Task: estimate the r2SCAN molecular dynamics result for the recoil ejection of ZrF from the surface of fluorinated monoclinic ZrO2(-111), with 18.0 F per nm² (kick along the outward normal to the group ZrF as a whole with ligands that it shared with its neighbours, which has 3 Zr-O, 3 Zr-F and 1 F-Zr bonds to the surface and whose Zr lies 2.30 Å below the highest atom, 1.33 nm² cell at 0 K, one trajectory after a recoil of 17.5 eV, the departing fragment being the kicked atoms with any ligands that hung on them, less any that have broken away) (remark: may be off, as the trajectory didn't conserve energy well).
Answer: maximum restoring force on the departing fragment 5.32 eV/Å and upward displacement of the departing fragment at the peak retarding force 0.61 Å